DFT-r2SCAN run on K2Na2Sb2F10·3H2O (Cmcm, no. 63), 121Sb Mössbauer spectrum finished: δIS (Sb, rel. to InSb) = -5.78 mm/s, Mössbauer quadrupole coupling of antimony = 12.15 mm/s, Sb-site Vzz = -27.7 ×10²¹ V/m², asymmetry parameter of the electric field gradient at Sb = 0.16
DFT-r2SCAN run on PtIrW2 (Pmm2, no. 25) finished: enthalpy of formation = -0.28 eV/atom
DFT-r2SCAN run on ScRu2Si (P4/mmm) finished: plasma frequency = 5.36 eV, rms electron group velocity at EF = 5.95 ×10⁵ m/s, ρλ = 10.8 ×10⁻¹⁶ Ω m², smallest principal plasma frequency = 5.20 eV, maximum plasma frequency = 5.66 eV, electrical resistivity times electron mean free path (ρ·λ) for transport along the best axis = 9.55 ×10⁻¹⁶ Ω m²
DFT-r2SCAN run on YPd2In (Fm-3m) finished: optical absorption per unit volume of a small spherical particle in water between 400 and 700 nm = 32 μm²/μm³, optical absorption per unit volume of a small spherical particle in water between 700 and 1350 nm = 3.4 μm²/μm³
DFT-r2SCAN run on Pd20Sb7 (R-3, no. 148) finished: Fermi-level DOS including spin-orbit effects = 0.35 per eV per atom
DFT-r2SCAN run on SnZnF4 (C2/c, no. 15) finished: Zn-site Vzz = -3.40 ×10²¹ V/m², asymmetry parameter of the electric field gradient at Zn = 0.02, Zn NQCC (absolute value) = 10.0 MHz, frequency of the uppermost Zn NQR line = 3.01 MHz, Sn-site Vzz = 6.72 ×10²¹ V/m², asymmetry parameter of the electric field gradient at Sn = 0.61
DFT-r2SCAN run on MnSr4N4 (P-1, no. 2) finished: interstitial electron count per f.u. = 0.27
r2SCAN shifted to the HSE06 gap run on LiGe2O2(AsO4) (C2/c) finished: refractive index in the long-wavelength limit = 1.88, electronic part of the relative permittivity (εel) = 3.52, 589 nm refractive index = 1.91, zero-frequency electronic birefringence Δn(0) = 0.128, 589 nm birefringence = 0.143, Vd = 36
DFT-r2SCAN run on Ga5Rh6Mg (Immm, no. 71) finished: avg. Bader charge (Mg) = 1.62 e, avg. Bader charge (Rh) = -0.78 e, avg. Bader charge (Ga) = 0.62 e
DFT-r2SCAN run on Hf7TiO16 (P1) finished: electron effective mass at 31° from the normal to the ac plane = 11 m0, electron effective mass at 26° from the a axis = 26 m0
r2SCAN+U+rVV10 run on FeRb2Cl4 (I4/mmm, no. 139) finished: electron mass m* in the basal (ab) plane = 2.4 m0
DFT-r2SCAN run on LiBaSF (P4/nmm) finished: volume = 19.9 A^3/atom
r2SCAN+rVV10 run on H2SO4 (C2/c, no. 15) finished: elastic tensor component C44 = 14.1 GPa, elastic tensor component C55 = 8.9 GPa, elastic tensor component C66 = 20.4 GPa, elastic tensor component C15 = 3.2 GPa, elastic tensor component C25 = -3.1 GPa, elastic tensor component C35 = -2.5 GPa
DFT-HSE06 run on KCr2HfO8 (C2/m) finished: maximum absolute site-projected moment within Cr spheres = 0.45 Bohr magnetons
DFT-HSE06 run on RuCs4O4 (C2/m, no. 12) finished: theoretical electronic band gap = 2.01 eV
DFT-r2SCAN run on Zn2Pu (Fd-3m, no. 227) finished: interband imaginary permittivity ε″ at 0.5 eV = 76, interband imaginary permittivity ε″ at 0.75 eV = 56, interband imaginary permittivity ε″ at 1 eV = 61, interband imaginary permittivity ε″ at 1.25 eV = 59, interband imaginary permittivity ε″ at 1.5 eV = 43, interband imaginary permittivity ε″ at 2 eV = 21
DFT-r2SCAN run on AlNi2Ti2 (P42/mnm, no. 136) (remark: metallic, and in good metals electrons carry most of the heat) finished: ratio of bulk modulus to shear modulus = 2.49, longitudinal wave speed cL = 6.57 km s⁻¹, vt = 3.36 km s⁻¹, Debye-averaged speed of sound = 3.77 km s⁻¹, Debye temperature = 468 K, amorphous limit of the lattice thermal conductivity = 1.3 W m-1 K-1
r2SCAN+U run on CoMgGeO4 (Imma, no. 74) finished: E(VB) − E(VB−1) in the spin channel of the valence-band maximum = 0.00 eV
DFT-r2SCAN run on InPd4Mn (C2/m, no. 12) finished: D(EF) = 0.35 per eV per atom
r2SCAN+rVV10 run on CsLiZrBr6 (P-31c) finished: splitting of the top two valence bands = 0.00 eV
r2SCAN+rVV10 shifted to the HSE06 gap run on ZnTl2Cl4 (P21/m, no. 11) finished: refractive index nb at 589 nm = 1.98, refractive index n for 589 nm light polarised nearly normal to the b–c plane = 2.01, refractive index (589 nm, 6° from c) = 2.05
DFT-r2SCAN run on CaGa2Al (Pnma) finished: Ca-site Vzz = -0.35 ×10²¹ V/m², asymmetry parameter of the electric field gradient at Ca = 0.91, Ca NQCC (absolute value) = 0.344 MHz, frequency of the uppermost Ca NQR line = 0.067 MHz, Al-site Vzz = 1.18 ×10²¹ V/m², asymmetry parameter of the electric field gradient at Al = 0.46
DFT-r2SCAN run on CsRb2NpF6 (C2/m) finished: E above hull = 64 meV per atom, cohesive energy per atom = 4.55 eV/atom, density ρ = 4.53 g/cc, formation energy with SOC = -3.340 eV/atom
DFT-r2SCAN run on Eu2GeB2O8 (Pbcn, no. 60) finished: Ge-site Vzz = -5.34 ×10²¹ V/m², asymmetry parameter of the electric field gradient at Ge = 0.31, Ge NQCC (absolute value) = 25.3 MHz, frequency of the uppermost Ge NQR line = 4.18 MHz, B-site Vzz = -0.52 ×10²¹ V/m², asymmetry parameter of the electric field gradient at B = 0.40